Simulation summary

Compound, Space group, Method, Remark, Bulk over shear modulus, Longitudinal sound speed [km/s], Transverse sound speed [km/s], Mean sound speed [km/s], Debye temperature [K], Minimum lattice thermal conductivity [W/(m K)]
Mg5Ag4Ge, P4/mmm, r2SCAN meta-GGA, "metallic, and in good metals electrons carry most of the heat", 2.63, 4.24, 2.13, 2.39, 271, 0.68
scandium bromide, R-3, r2SCAN+rVV10, -, 1.63, 2.73, 1.59, 1.76, 169, 0.34